First-principles data

## ordered W0.5Mo0.5Se0.5Te1.5 [P3m1], (0001) in-plane biaxial strain of -2.25%
rev-vdW-DF2 results
remark: doubtful
energy relative to the unstrained cell: 13.56 meV/atom

## Na8Ni5O10 [Cm]
PBE+U results
volume: 13 Å³/atom

## Ba2SrSn3O9 [P-3m1], lattice parameters set to Ba2SrTi3O9 values
RPBE results
calculated band gap: 1.1 eV

## ordered SnS1.5Se0.5 [Pm]
r2SCAN+rVV10 results
calculated band gap: 1.2 eV